optB88-vdW//r2SCAN+rVV10 gives the reaction Si-H* + Ru(dmbd)(CO)3 → Si-Ru(CO)3(dmbd·H)* (Ru(dmbd)(CO)3 = tricarbonyl(2,3-dimethylbutadiene)ruthenium) on H-terminated Si(100)-(2×1), one H per surface dimer atom (A = 1.18 nm² per cell) (remark: r2SCAN+rVV10 missed its lab check on barriers; the saddle may be that of another motion) a transition-state energy relative to the adsorbed state of 1.38 eV and an apparent activation energy relative to the separated reactants of 0.65 eV.
RPBE//r2SCAN+rVV10 gives the reaction O-InMe2* + H2O → O-InMe(OH)* + CH4 (co-reactant's ligand exchange; following O-H* + InMe3 → O-InMe2* + CH4; the grafted In is bonded to one O and one OH of the surface) on hydroxylated cubic bixbyite In2O3(111) with 3.4 bridging OH groups per nm² (A = 1.78 nm² per surface cell) (remark: r2SCAN+rVV10 missed its lab check on barriers; a higher saddle may lie on the way; the barrier may be largely the molecule's release from another site) a forward reaction barrier from the adsorbed state of 1.31 eV, a TS energy vs. separated reactants of 0.83 eV and a barrier for the back reaction of the adsorbed products of 1.69 eV.
r2SCAN on r2SCAN+rVV10 geometries gives the reaction Ge-O + HF → Ge-F + H-O of one molecule with one Ge-O bond in GeO2 in non-crystalline form (at the bond with the most stable TS found) (remark: barely checked against measurements; a learned potential made the glass; probably about 0.2 eV too low, to judge by coupled cluster on molecules; the attacked bond doesn't fully break) an activation energy relative to the molecule's lowest-energy state next to the bond of 0.41 eV.
rev-vdW-DF2//r2SCAN+rVV10 predicts that the reaction Ta-O-H* + HfCl4 → Ta-O-HfCl3* + HCl (next cycle's ligand exchange; following O-H* + TaCl5 → O-TaCl4* + HCl and then O-TaCl4* + H2O → O-TaCl3(OH)* + HCl and then O-TaCl3(OH)* + H2O → O-TaCl2(OH)2* + HCl and then O-TaCl2(OH)2* + H2O → O-TaCl(OH)3* + HCl and then O-TaCl(OH)3* + H2O → O-Ta(OH)4* + HCl; the grafted Ta is bonded to one O and one OH of the surface) on α-cristobalite SiO2(101) with 4.9 Q3 silanols (single Si-OH) per nm² (A = 1.63 nm² per surface cell) (remark: r2SCAN+rVV10 missed its lab check on barriers; a higher saddle may lie on the way) has a forward reaction barrier from the adsorbed state of 0.97 eV, a TS energy vs. separated reactants of -0.82 eV, a barrier for the back reaction of the adsorbed products of 0.17 eV and an effective energy barrier including the desorption step (largest climb from any state to any later state) of 1.03 eV.
HSE06-D3(BJ)//r2SCAN+rVV10 with a ωB97M-V cluster correction gives the etch step (*Ge)(*GeH)(*Si)Si(OH) + HBr(g) → (*Ge)(*GeH)(*Si)SiBr + H2O(g) (HBr replacing OH) on Si0.5Ge0.5(100), with OH on each dimer's Si and H on its Ge, on alternate sides of the row (at the Si that starts bonded to O at 1.66, Si at 2.36, Ge at 2.40 and Ge at 2.47 Å, whose 1.66 Å bond breaks, 1.22 nm² cell) (remark: r2SCAN+rVV10 missed its lab check on barriers; one random arrangement of the alloy) a ΔE‡ relative to the adsorbed reactants of 0.66 eV, an E_TS (relative to separated reactants) of 0.25 eV and a transition-state energy relative to the adsorbed products of 0.97 eV.
rev-vdW-DF2//r2SCAN+rVV10 predicts that the reaction NH2(g) + H* → NH3(g) (abstraction by a radical) at a surface Ga atom on GaN (0001) face covered with adsorbed hydrogen (3/4 ML H, 1.05 nm² supercell) (remark: r2SCAN+rVV10 missed its lab check on barriers) has a forward reaction barrier from the adsorbed state of -0.01 eV, a TS energy vs. separated reactants of -1.75 eV, a barrier for the back reaction of the adsorbed products of 1.42 eV and an effective energy barrier including the desorption step (largest climb from any state to any later state) of 1.73 eV.
HSE06-D3(BJ)//r2SCAN+rVV10 predicts that the etch step (*N)2(*NH)Si(OH) + HF(g) → (*N)(*NH)SiF(OH) + *NH (HF breaking the Si-N back bond (to *N)) on β-Si3N4(0001) with a mixed termination of 6.0 NH2 nm⁻² and 6.0 NH nm⁻² (simulation cell of 1.50 nm²) (remark: r2SCAN+rVV10 missed its lab check on barriers; a higher saddle may lie on the way) has a ΔE‡ relative to the adsorbed reactants of 2.05 eV, an E_TS (relative to separated reactants) of 1.39 eV and a reverse activation energy of 1.15 eV.
rev-vdW-DF2//r2SCAN+rVV10 predicts that the etch step *Al + *NH + HCl(g) + H2O(g) → *Al-Cl + *NH-H + H2O(g) (HCl splitting its H-Cl bond over Al and NH, with H2O as the proton's relay) on AlN(10-10) surface passivated with one fluorine atom on every top-layer aluminum and one hydrogen atom on every top-layer nitrogen (simulation cell of 0.93 nm²) (remark: not checked against measurements) has a ΔE‡ relative to the adsorbed reactants of 2.17 eV, an E_TS (relative to separated reactants) of 1.18 eV and a transition-state energy relative to the adsorbed products of 0.13 eV.
optB88-vdW//r2SCAN+rVV10 gives the reaction O-H* + AlMe3 → O-AlMe2* + CH4 (AlMe3 = trimethylaluminium) on O-covered TiN(111) (1 ML O in the sites the next N layer would occupy), 1/3 of the O carrying H (A = 0.93 nm² per cell) (remark: r2SCAN+rVV10 missed its lab check on barriers) a transition-state energy relative to the adsorbed state of 0.20 eV and an apparent activation energy relative to the separated reactants of -1.41 eV.
rev-vdW-DF2//r2SCAN+rVV10 predicts that the reaction C2H3O* + H2 → C2H4O + H* at a full inhibitor layer of acetic acid (bound by AcOH → C2H3O* + O* + ½ H2; 3.9 per nm²) on bare Mo(110) (1.54 nm² cell) (remark: r2SCAN+rVV10 missed its lab check on layers' densities and losses) has a transition-state energy relative to the adsorbed state of 0.36 eV, an apparent activation energy relative to the separated reactants of 0.28 eV, an adsorbed-product state energy with respect to the isolated reactants of -0.36 eV, an energy of the separated products relative to the separated reactants of 0.94 eV, a reaction energy including product desorption, relative to the separated reactants, with the surface annealed of 0.81 eV and a byproduct desorption energy, E_des of 1.30 eV.
ωB97M-V//r2SCAN+rVV10 predicts that the reaction SiMe(NMe2)3 → SiMe(NMe2)2* + NMe2* (SiMe(NMe2)3 = tris(dimethylamino)(methyl)silane) on amorphous HfO2 surface bearing 6.7 OH groups per nm² (A = 1.19 nm² per cell) (remark: r2SCAN+rVV10 missed its lab check on barriers; one patch of a glass that a learned potential made) has a transition-state energy relative to the adsorbed state of 1.51 eV and an apparent activation energy relative to the separated reactants of 0.27 eV.
rev-vdW-DF2//r2SCAN+rVV10 gives the reaction Si(nPr)Cl3 → SiC3H7Cl2* + Cl* (Si(nPr)Cl3 = trichloro(propyl)silane) on bare Cu(111) (0.88 nm² cell) (remark: r2SCAN+rVV10 missed its lab check on barriers) a transition-state energy relative to the adsorbed state of 1.00 eV and an apparent activation energy relative to the separated reactants of 0.44 eV.
r2SCAN+rVV10 predicts that the reaction Si2H6(g) → SiH3* + SiH3* (dissociative adsorption; the two halves go to facing atoms of two dimer rows) at whichever two nearby dimer atoms give the lowest path (bare Ge and bare Ge) on clean strained Ge(001)-(2×1), ε_∥ = +1.5% (A = 2.64 nm² per surface cell) (remark: this method missed its lab check on barriers; a lower path may exist) has a forward reaction barrier from the adsorbed state of 0.95 eV, a TS energy vs. separated reactants of 0.40 eV and an E_a,overall (largest energy increase from any state to a later one) of 0.95 eV.
optB88-vdW//r2SCAN+rVV10 predicts that the reaction AsH3 → AsH2* + H* on amorphous Al2O3 surface bearing 7.2 OH groups per nm² (A = 1.11 nm² per cell) (remark: r2SCAN+rVV10 missed its lab check on barriers; one patch of a glass that a learned potential made; the slab has a lower form) has a transition-state energy relative to the adsorbed state of 1.88 eV and an apparent activation energy relative to the separated reactants of 1.46 eV.